Computed values

Compound	Space group	Case	Method	Remark	Result	experiment
cubic KTaO$_3$	-	-	r2SCAN+rVV10	-	m$_e$* 0.45 m0	electron mass 0.69 m_e (perovskite)
NdOs2Ir2B4	P-4	-	r2SCAN+rVV10	-	crystallographic density D$_x$ 13.80 g/cm³; decomposition energy ΔE$_d$ (compound minus competing phases) 47 meV/atom; DOS at E$_F$ 0.28 per eV per atom	-
As$_2$SO$_6$	P2$_1$2$_1$2	-	r2SCAN+D4	-	crystallographic density D$_x$ 3.63 g/cm³; decomposition energy ΔE$_d$ (compound minus competing phases) -28 meV/atom	-
LaYBi$_2$	R-3m	-	phonons alone in PBEsol, at 300 K	-	electronic mean free path ℓ at T = 300 K 25.4 nm	-
Li$_2$CaP$_2$	I4/mmm	-	r2SCAN	-	volume 17.2 A^3/atom	-
CdSnP$_2$	Pna2$_1$	-	r2SCAN	-	crystallographic density D$_x$ 4.77 g/cm³; decomposition energy ΔE$_d$ (compound minus competing phases) -21 meV/atom; crystal binding energy relative to isolated atoms 2.95 eV atom⁻¹	CdSnP2 (chalcopyrite, I-42d): density 4.86 g/cm³ (from lattice constants)
Cu$_3$I$_4$	P-43m	-	r2SCAN+D4	-	crystallographic density D$_x$ 5.63 g/cm³; DOS at E$_F$ 0.646 per eV per atom	-
LiBeSb	P63mc	-	r2SCAN	-	high-frequency relative permittivity 11.72; minimum optical phonon frequency at q = 0 96 cm⁻¹; highest phonon frequency at Γ with the non-analytical term correction 460 cm⁻¹; 1/ε$_∞$ − 1/ε_0 0.0262	-
PtCdSn	F-43m	-	r2SCAN+rVV10, from the optical spectrum	-	Drude plasma frequency 7.69 eV	-
hexagonal La$_2$O$_2$S	-	temperature: 300	Boltzmann equation in PET-MAD, on a structure that the potential relaxed and DFT didn't	-	relative coherence contribution to the lattice thermal conductivity at 300 K (BTE, machine-learned potential) 1 %; MLIP-BTE ratio of four-phonon to total scattering for heat-conducting modes at T = 300 K 4 %; phonon mean free path at 50% cumulative lattice thermal conductivity at 300 K (BTE, machine-learning potential) 65.9 nm	-
In(NH$_3$)$_2$F$_3$	C2/m	-	r2SCAN+rVV10	-	formation energy -1.27 eV atom⁻¹	-
LiCdBSe$_3$	P2$_1$	-	r2SCAN+rVV10	-	formation energy -0.61 eV atom⁻¹	-
PO2	Fdd2	-	HSE06	-	magnetic moment 0.00 μB/atom	-
Bi3TeBr7	P3m1	compare: mixture	BEEF-vdW against the same mixture	relaxed again to a c axis 9% longer than its try's	reaction energy for formation from competing phases with the BEEF-vdW functional 12 meV/atom	-
AuAsTe$_4$	C2/m	-	PBEsol	-	magnetic moment 0.00 μB/atom	-
Ca$_2$AuIn	Fm-3m	-	r2SCAN	-	crystallographic density D$_x$ 6.32 g/cm³; decomposition energy ΔE$_d$ (compound minus competing phases) 84 meV/atom; crystal binding energy relative to isolated atoms 3.13 eV atom⁻¹; DOS at E$_F$ 0.53 per eV per atom	-